Computed values

[r²SCAN+rVV10] amorphous Ti47Zn34Nb19 oxide (remark: a learned potential made the glass): isochoric specific heat capacity from harmonic phonons at 500 K = 0.675 J/(g K), isochoric specific heat capacity from harmonic phonons at 600 K = 0.698 J/(g K)
[r2SCAN] melt-quenched amorphous Fe25Hf75 (remark: a learned potential made the glass): isochoric specific heat capacity from harmonic phonons at 100 K = 0.130 J/(g K), isochoric specific heat capacity from harmonic phonons at 150 K = 0.149 J/(g K), isochoric specific heat capacity from harmonic phonons at 200 K = 0.157 J/(g K), isochoric specific heat capacity from harmonic phonons at 250 K = 0.161 J/(g K), isochoric specific heat capacity from harmonic phonons at 300 K = 0.163 J/(g K), isochoric specific heat capacity from harmonic phonons at 400 K = 0.165 J/(g K)
[r²SCAN+rVV10] glassy Se56Sb30Ge7S7 (remark: a learned potential made the glass): isochoric specific heat capacity from harmonic phonons at 500 K = 0.279 J/(g K), isochoric specific heat capacity from harmonic phonons at 600 K = 0.280 J/(g K)
[r²SCAN+rVV10] glassy Lu2O3-ZrO2-Ta2O5 (molar ratio 33.1:62.1:4.8) (remark: a learned potential made the glass): isochoric specific heat capacity from harmonic phonons at 100 K = 0.141 J/(g K), isochoric specific heat capacity from harmonic phonons at 150 K = 0.209 J/(g K), isochoric specific heat capacity from harmonic phonons at 200 K = 0.261 J/(g K), isochoric specific heat capacity from harmonic phonons at 250 K = 0.299 J/(g K), isochoric specific heat capacity from harmonic phonons at 300 K = 0.326 J/(g K), isochoric specific heat capacity from harmonic phonons at 400 K = 0.360 J/(g K)
[r²SCAN+rVV10] glassy Al2O3-HfO2-SiO2 (molar ratio 36.1:39.5:24.5) (remark: a learned potential made the glass): isochoric specific heat capacity from harmonic phonons at 500 K = 0.582 J/(g K), isochoric specific heat capacity from harmonic phonons at 600 K = 0.611 J/(g K)
[r2SCAN] melt-quenched amorphous Fe52Co34B14 (remark: a learned potential made the glass): isochoric specific heat capacity from harmonic phonons at 500 K = 0.470 J/(g K), isochoric specific heat capacity from harmonic phonons at 600 K = 0.476 J/(g K)
[r²SCAN+rVV10] glassy SnO2-Al2O3-Ga2O3 (molar ratio 74.2:15.7:10.1) (remark: a learned potential made the glass): isochoric specific heat capacity from harmonic phonons at 100 K = 0.165 J/(g K), isochoric specific heat capacity from harmonic phonons at 150 K = 0.257 J/(g K), isochoric specific heat capacity from harmonic phonons at 200 K = 0.332 J/(g K), isochoric specific heat capacity from harmonic phonons at 250 K = 0.390 J/(g K), isochoric specific heat capacity from harmonic phonons at 300 K = 0.434 J/(g K), isochoric specific heat capacity from harmonic phonons at 400 K = 0.491 J/(g K)
[r²SCAN+rVV10] glassy Ge44Se34Si22 (remark: a learned potential made the glass): isochoric specific heat capacity from harmonic phonons at 500 K = 0.371 J/(g K), isochoric specific heat capacity from harmonic phonons at 600 K = 0.375 J/(g K)